Crystal  System  Theory  Remark  Result
non-crystalline InGaZnO4  O atom (bonded to 3 Ga; 3.94 Å from the defect) at an O vacancy (charge 0; the missing O was bonded to 2 Ga and 1 Zn; nearest metals Ga at 1.1 Å, Zn at 2.1 Å, Ga at 2.8 Å, Ga at 3.0 Å and Ga at 3.2 Å)  LAK on r²SCAN geometries  such values missed their lab check; a learned potential made the glass  oxygen-17 quadrupolar coupling C_Q 5.87 MHz
amorphous multicomponent oxide with In, Ga and Zn cations in a mole ratio of 4:2:3  O atom (bonded to 3 In and 1 Zn; 2.53 Å from the defect) at an O vacancy (charge 0; the missing O was bonded to 4 In; nearest metals In at 2.2 Å, In at 2.2 Å, In at 2.4 Å, In at 2.4 Å and In at 3.1 Å)  r2SCAN meta-GGA  such values missed their lab check; a learned potential made the glass  oxygen-17 quadrupolar coupling C_Q 5.51 MHz; EFG asymmetry parameter η 0.49